[DFT (PBEsol)] In2Ga2Te3S (space group Cmmm, orthorhombic): mean atomic volume = 27 Å3/atom
[mBJ] SiSn (space group P6_3mc, hexagonal), ε_biax = +1% in the (0001) plane: theoretical min. direct gap = 0.575 eV
[DFT (PBEsol)] Ca2LaIn9 (space group I4/mmm, tetragonal): mean atomic volume = 25 Å3/atom
[r2SCAN-L] Ca3Al3Si2TaO14 (space group P321): ΔEf = -3.2 eV atom⁻¹
[rVV10] C5H5BO4 (space group P2_1/c, monoclinic), ε_biax = -2.4% in the (001) plane: average electron effective mass = 4.49 m_e
[PBEsol+SOC] C15 HfW2 (space group Fd-3m, cubic): density of states N(E) averaged over approximately EF ± 0.2 eV = 0.459 states/eV per atom
[r2SCAN meta-GGA] YScO3 (space group Pnma), +1% uniaxial strain along [100]: mean atomic volume = 12 Å3/atom
[DFT (PBEsol)] Mg4Sn2S3Se3 (space group Cm, monoclinic): shear modulus (VRH average) = 34.06 GPa, E_VRH = 86.29 GPa, νH = 0.267, polycrystalline longitudinal elastic wave velocity vl = 4.950 km/s, transverse sound velocity vt of the polycrystalline aggregate = 2.792 km/s
[HSEsol] Ga5P3As2 (space group C2, monoclinic): theoretical min. direct gap = 2.109 eV, median energy of optical excitations = 5.010 eV; vs experiment: GaP0.6As0.4 (alloy, F-43m): smallest direct gap 2.16 eV (polycrystal, 1e+17 carriers per cm³, 300 K, electroreflectance)
[HSE06 hybrid DFT] SrAg2GeS2Se2 (space group P1, triclinic), (010) biaxial strain, ε∥ = -3%, ε⊥ = 0: theoretical min. direct gap = 1.150 eV, energy relative to the unstrained structure = 15.22 meV atom⁻¹, ⟨σ∥⟩ (tension positive) = -3.507 GPa
[rev-vdW-DF2] P8Se11O (space group P1) (remark: doubtful): average electron effective mass = 0.66 m_e
[HSE06 hybrid DFT] P2S2Te (space group I4/mmm, tetragonal): theoretical E_gap = 0.0 eV
[TASK] Mg4CdZnS6 (space group P2/m, monoclinic), at 4 GPa: mh* (harmonic average over directions) = 0.780 m_e
[HSE12s] Pb4SSe2Te (space group I-42m): theoretical min. direct gap = 0.992 eV
[r2SCAN+D3(BJ)] SrAg2Si2 (space group I4/mmm, tetragonal): density of states N(E) averaged over approximately EF ± 0.2 eV = 0.286 states/eV per atom
[HSE06 hybrid DFT] Na2InGaSe4 (space group Amm2, orthorhombic): mean atomic volume = 29 Å3/atom
[r2SCAN meta-GGA] MgCo2O3 (space group C2/m, monoclinic): magnetization M = 1.0 μ_B/atom
[BEEF-vdW] MnRhO4 (space group P21): magnetization M = 0.3 μ_B/atom
[r2SCAN-L] InGaAl2Sb4 (space group P222, orthorhombic), under +1.12% shear between [010] and [100]: density of states N(E) averaged over approximately EF ± 0.2 eV = 0.369 states/eV per atom
[WC] SrCa3MgIn3 (space group R-3m), R-3m order with 50% unlike pairs (remark: doubtful: it includes the strain energy of another functional's geometry): relative energy taking the R3m atomic ordering with 50% unlike-species pairs as zero = 5.979 meV atom⁻¹
[HSE06+BSE] C4H6N4O3S2 (space group P-1, triclinic): exciton binding energy (lowest direct state) = 1.987 eV, optical gap (lowest bright exciton) = 3.474 eV, refractive index at 589 nm including excitonic effects = 1.868
[r2SCAN meta-GGA] Sr4GeSeCl2 (space group P2/m, monoclinic) (remark: doubtful: the gap is so narrow that the bands may be inverted): average electron effective mass = 0.25 m_e
[rigid-ion Morse (force field)] Ba3Ti2O7 (space group Imm2, orthorhombic), ε_biax = -2% in the (010) plane (remark: doubtful): energy relative to the unstrained structure = 7.094 meV atom⁻¹, ⟨σ∥⟩ (tension positive) = -4.116 GPa
[DFT-LDA] alpha-Ti3C2Si, at 3 GPa: density of states N(E) averaged over approximately EF ± 0.4 eV = 0.310 states/eV per atom